{"compound": "rhombohedral indium gallium selenide In3GaSe4", "space_group": "R3m", "method": "r2SCAN+D3(BJ)", "length of lattice vector a [Å]": 3.953, "unit-cell parameter c [Å]": 50.13}
{"compound": "tetragonal indium telluride In2Te3", "space_group": "I41md", "method": "DFT (r2SCAN)", "length of lattice vector a [Å]": 8.171, "unit-cell parameter c [Å]": 12.70}
{"compound": "tetragonal copper chromium selenide Cu2CrSe4", "space_group": "P-42m", "system": "Ga substitutional on Cr (Ga_{Cr}), site fraction 1/4", "method": "r2SCAN+rVV10", "length of lattice vector a [Å]": 5.424, "unit-cell parameter c [Å]": 5.290, "average distance from the dopant site to its 4 nearest neighbors [Å]": 2.431, "atomic volume change ΔΩ/Ω0 [%]": -0.477}
{"compound": "tetragonal intermetallic CaIr2Sn2", "space_group": "P4/nmm", "method": "DFT (r2SCAN)", "length of lattice vector a [Å]": 4.400, "unit-cell parameter c [Å]": 11.06}